Simulation summary

Q: What does PBEsol give for cobalt aluminide (CoAl) (space group Pm-3m) (in uniaxial strain normal to (100), lateral lattice held) (remark: past the first instability in r2SCAN)?
A: The true stress at 30% tensile strain is 33.6 GPa, the true stress at 33% tensile strain is 34.9 GPa, the true stress at 36% tensile strain is 36.1 GPa, the true stress at 39% tensile strain is 37.1 GPa, the true stress at 42% tensile strain is 38.0 GPa and the true stress at 45% tensile strain is 38.7 GPa.

Task: estimate the HSE06 result for the hydrogen interstitial next to a tantalum-for-tungsten substitution in 2H-tungsten diselenide (2H polytype, at the measured lattice, charge 0, C2v symmetry).
Answer: ⟨d(H–W)⟩ over 2 W neighbors of the defect H 1.892 angstrom